We ran r2SCAN on a neutral As vacancy (site 2 of 2) in Ga5N2PAs2 in Cm (30-atom cell) (remark: doubtful: the moment doesn't fit the electron count, so bands are partly filled on this k-mesh) and found that its net magnetic moment of the simulation cell (spin only) is 0.812 Bohr magnetons and its max. atomic spin moment m<sub>s</sub> is 0.149 Bohr magnetons.
When a neutral vacancy on the As sublattice (VAs) (site 2 of 7) in In<sub>4</sub>Ga<sub>3</sub>As<sub>7</sub> in P1 (cell size N<sub>atoms</sub> = 28) is calculated with LDA (remark: doubtful), the net magnetic moment of the simulation cell (spin only) is 0.000 Bohr magnetons and the max. atomic spin moment m<sub>s</sub> is 0.000 Bohr magnetons.
We ran vdW-DF2 on Se replacing Cu (SeCu) (site 2 of 2) in kesterite-type CZGeS (1-in-8 replacement) and found that its net magnetic moment of the simulation cell (spin only) is 0.991 Bohr magnetons and its max. atomic spin moment m<sub>s</sub> is 0.270 Bohr magnetons.
When Pb replacing Al (PbAl) in CsAlSe<sub>2</sub> in Ama2 (1-in-8 replacement) is calculated with WC, the net magnetic moment of the simulation cell (spin only) is 0.998 Bohr magnetons and the max. atomic spin moment m<sub>s</sub> is 0.133 Bohr magnetons.
We ran PBEsol on Br replacing Cl (BrCl) (3-fold site) in Na<sub>2</sub>Mn<sub>3</sub>Cl<sub>8</sub> in R-3m (1-in-16 replacement) and found that its net magnetic moment of the simulation cell (spin only) is 30 Bohr magnetons and its max. atomic spin moment m<sub>s</sub> is 4.331 Bohr magnetons.
When Bi replacing Ta (BiTa) in trirutile-type nickel tantalate (1-in-8 replacement) is calculated with r²SCAN+rVV10, the net magnetic moment of the simulation cell (spin only) is 8 Bohr magnetons and the max. atomic spin moment m<sub>s</sub> is 1.686 Bohr magnetons.
We ran LDA on a neutral vacancy on the As sublattice (VAs) (next to 2 Al and 2 In) in In<sub>3</sub>AlAs<sub>4</sub> in Amm2 (cell size N<sub>atoms</sub> = 32) (remark: doubtful) and found that its net magnetic moment of the simulation cell (spin only) is 0.001 Bohr magnetons and its max. atomic spin moment m<sub>s</sub> is 0.000 Bohr magnetons.
We ran PBEsol on N substituting for O (site 2 of 3) in La2WO6 in P21/c (1 in 24) and found that its net magnetic moment of the simulation cell (spin only) is 1 Bohr magnetons and its max. atomic spin moment m<sub>s</sub> is 0.631 Bohr magnetons.
When Sb substituting for Se (next to 4 La and 1 Se) in LaSe2 in C2/m (1 in 16) is calculated with PBEsol+D3(BJ) (remark: doubtful: the moment doesn't fit the electron count, so bands are partly filled on this k-mesh), the net magnetic moment of the simulation cell (spin only) is 0.851 Bohr magnetons and the max. atomic spin moment m<sub>s</sub> is 0.330 Bohr magnetons.
We ran r2SCAN on Ni replacing Si (NiSi) (site 2 of 2) in orthorhombic iron disilicide (1-in-16 replacement) (remark: doubtful: the moment doesn't fit the electron count, so bands are partly filled on this k-mesh) and found that its net magnetic moment of the simulation cell (spin only) is 2.109 Bohr magnetons and its max. atomic spin moment m<sub>s</sub> is 1.289 Bohr magnetons.
When Zr replacing vanadium (Zr<sub>V</sub>) (site 2 of 2) in silver vanadium oxide (Ag<sub>2</sub>V<sub>4</sub>O<sub>11</sub>) in P-1 (1-in-8 replacement) is calculated with r2SCAN, the net magnetic moment of the simulation cell (spin only) is 1 Bohr magnetons and the max. atomic spin moment m<sub>s</sub> is 0.430 Bohr magnetons.
We ran r2SCAN on Mn replacing Sc (MnSc) in NiAs-type scandium monotelluride (1-in-18 replacement) (remark: doubtful) and found that its net magnetic moment of the simulation cell (spin only) is 3.536 Bohr magnetons.
When a neutral Ba interstitial (Ba_i) in Ba2ScRuO6 in Fm-3m (calculated in a cell of 30 atoms) is calculated with r²SCAN+D3(BJ) (remark: not the ground state), the net magnetic moment of the simulation cell (spin only) is 7 Bohr magnetons and the max. atomic spin moment m<sub>s</sub> is 1.644 Bohr magnetons.
When Cr replacing Al (CrAl) in 3C-aluminium nitride (1-in-27 replacement) is calculated with vdW-DF-cx, the net magnetic moment of the simulation cell (spin only) is 3 Bohr magnetons and the max. atomic spin moment m<sub>s</sub> is 2.473 Bohr magnetons.
When Al replacing Zn (AlZn) (site 2 of 3) in Mg<sub>2</sub>Zn<sub>5</sub>O<sub>7</sub> in R-3m (doped with 20% aluminum) is calculated with AM05 (remark: doubtful), the net magnetic moment of the simulation cell (spin only) is 0.100 Bohr magnetons and the max. atomic spin moment m<sub>s</sub> is 0.022 Bohr magnetons.
We ran vdW-DF-cx+U on a neutral vacancy on the Cd sublattice (VCd) in MgCdZn<sub>2</sub>O<sub>4</sub> in I-42m (cell size N<sub>atoms</sub> = 32) and found that its net magnetic moment of the simulation cell (spin only) is 2 Bohr magnetons and its max. atomic spin moment m<sub>s</sub> is 0.396 Bohr magnetons.
We ran PBEsol on a neutral vacancy on the Zr sublattice (VZr) in a sheet of HfZrS<sub>2</sub>Te<sub>2</sub> (cell size N<sub>atoms</sub> = 36) (remark: doubtful: the moment doesn't fit the electron count, so bands are partly filled on this k-mesh) and found that its net magnetic moment of the simulation cell (spin only) is 1.486 Bohr magnetons and its max. atomic spin moment m<sub>s</sub> is 0.255 Bohr magnetons.
When Rh replacing Ti (RhTi) in ecandrewsite (zinc metatitanate) (1-in-8 replacement) is calculated with PBEsol+SOC, the net magnetic moment of the simulation cell (spin only) is 0.928 Bohr magnetons, the max. atomic spin moment m<sub>s</sub> is 0.483 Bohr magnetons and the magnitude of the largest atomic orbital magnetic moment is 0.174 Bohr magnetons.
We ran HSE06 on N substituting for O (site 12 of 13) in Ta3V3O13 in Cm (1 in 26) and found that its net magnetic moment of the simulation cell (spin only) is 7 Bohr magnetons and its max. atomic spin moment m<sub>s</sub> is 1.573 Bohr magnetons.
When In replacing Ca (InCa) in LiCaAlN<sub>2</sub> in P2<sub>1</sub>/c (1-in-8 replacement) is calculated with optPBE-vdW, the net magnetic moment of the simulation cell (spin only) is 0.924 Bohr magnetons and the max. atomic spin moment m<sub>s</sub> is 0.240 Bohr magnetons.
We ran LDA on a neutral vacancy on the Fe sublattice (VFe) in barium ferroniobate (Ba<sub>2</sub>FeNbO<sub>6</sub>) in Fm-3m (cell size N<sub>atoms</sub> = 40) (remark: not the ground state; doubtful: the moment doesn't fit the electron count, so bands are partly filled on this k-mesh) and found that its net magnetic moment of the simulation cell (spin only) is 11.34 Bohr magnetons and its max. atomic spin moment m<sub>s</sub> is 2.964 Bohr magnetons.
When a neutral Sr vacancy in Sr2ScNbO6 in C2/m (30-atom cell) is calculated with vdW-DF-C09 (remark: doubtful: the moment doesn't fit the electron count, so bands are partly filled on this k-mesh), the net magnetic moment of the simulation cell (spin only) is 1.797 Bohr magnetons and the max. atomic spin moment m<sub>s</sub> is 0.287 Bohr magnetons.
We ran LDA on Na replacing Fe (NaFe) (8-fold site) in Fe<sub>3</sub>Al<sub>2</sub>Si<sub>3</sub> in P-1 (1-in-18 replacement) (remark: doubtful: the smearing may have much effect on the result) and found that its net magnetic moment of the simulation cell (spin only) is 0.954 Bohr magnetons.
When a neutral Sn vacancy (site 1 of 4) in a sheet of MgSn4ZnO6 (36-atom cell) is calculated with PBEsol, the net magnetic moment of the simulation cell (spin only) is 2 Bohr magnetons and the max. atomic spin moment m<sub>s</sub> is 0.107 Bohr magnetons.